At the r²SCAN level, W2IrRu [Cmmm] shows a polycrystalline transverse sound velocity of 3.010 km s⁻¹ and a Debye temperature from elastic constants of 406.5 K.

At the vdW-DF2 level, Pd2 Ti1 [I4/mmm, no. 139] (uniaxial [100] strain of +1%) (remark: doubtful) shows an energy difference ΔE with respect to the unstrained lattice of -0.604 meV atom⁻¹.

At the GGA-PBEsol level, Ag2 Na1 Rb1 Se2 Te4 [C2, no. 5] (remark: doubtful: the cell and its end members may not have kept one structure) shows a RbAgSeTe2–NaAgSeTe2 mixing energy (C2/c endmembers as reference) of 9.338 meV atom⁻¹.

According to HSE, SrNi3 [R-3m] (remark: doubtful: the cells may be in different spin or electronic states, so their differences needn't come from the stated change) has a formation energy of 0.09 eV per atom.

According to PBEsol+D3(BJ)-ATM, Al3 As1 Ga1 P1 Sb2 [Amm2, no. 38] has a cell volume per atom of 24.4 Å³ per atom.

According to HSE, C3 Nb1 Si1 W1 [P3m1, no. 156] ((10-10) plane strained biaxially by -1.6%) has a cell volume per atom of 12.0 Å³ per atom.

According to MS0, La2 Se3 Sr1 [P-3m1, no. 164] has a cell volume per atom of 29.2 Å³ per atom.

According to r2SCAN+rVV10, LaCuAuGe2 [I-4m2] has an electronic DOS in a window of about ±0.2 eV centered on the Fermi energy of 0.254 states/eV per atom.

According to HSE, Cl6 Ge2 Rb1 Tl1 [R3, no. 146] has an elastic stiffness c13 of 1.25 GPa, an elastic stiffness c33 of 2.58 GPa, an elastic stiffness c44 of 3.18 GPa, a Poisson's ratio (Hill) of 0.237, a polycrystalline P-wave velocity of 1.272 km s⁻¹ and a polycrystalline transverse sound velocity of 0.747 km s⁻¹.

At the r2SCAN+rVV10 level, Al1 B1 N2 [Pm, no. 6] (remark: without LO-TO splitting) shows a highest-frequency Γ mode without LO–TO splitting of 1424 cm⁻¹.

At the LDA level, In1 Mo2 O8 Tl1 [P-3m1, no. 164] shows an elastic stiffness c13 of 37.96 GPa, an elastic stiffness c33 of 58.32 GPa, an elastic stiffness c44 of 7.08 GPa, a Poisson's ratio (Hill) of 0.400, a polycrystalline P-wave velocity of 3.691 km s⁻¹ and a polycrystalline transverse sound velocity of 1.505 km s⁻¹.

At the LDA level, Cd1 Cu1 O1 S1 [P4/nmm, no. 129] ((100) plane strained biaxially by +1.5%, remaining dimensions unchanged) shows a calculated band gap E_g of 0.00 eV.

According to GGA-PBEsol, As4 Ga3 In2 N1 [R3m, no. 160] ((0001) plane strained biaxially by +3%) (remark: without LO-TO splitting) has a highest-frequency Γ mode without LO–TO splitting of 564 cm⁻¹.

At the rev-vdW-DF2 level, Mo3 N1 [P6322, no. 182] shows a cell volume per atom of 13.1 Å³ per atom.

According to HSE, TlPbGaF6 [P3] (remark: doubtful: it relaxed to a cell whose proportions differ from the given one's by over 8%) has a formation energy of -2.46 eV per atom.

According to r²SCAN, ordered Cs0.75Li0.25Br [Pm-3m, no. 221] has a m_e* of 0.47 m_0.